First-principles data

BaSrSn2Te4 (P2/m); GGA-PBEsol (remark: without LO-TO splitting); maximum zone-center phonon frequency (no LO-TO splitting): 129 cm-1
YAgGa2Al (I-4m2); GGA-PBEsol (remark: without LO-TO splitting); maximum zone-center phonon frequency (no LO-TO splitting): 276 cm-1
WMoPt2Al4 (Pmmm); GGA-PBEsol (remark: without LO-TO splitting); maximum zone-center phonon frequency (no LO-TO splitting): 370 cm-1
SnC (P3m1), (0001)-plane biaxial strain: +0.8%; GGA-PBEsol (remark: without LO-TO splitting); maximum zone-center phonon frequency (no LO-TO splitting): 646 cm-1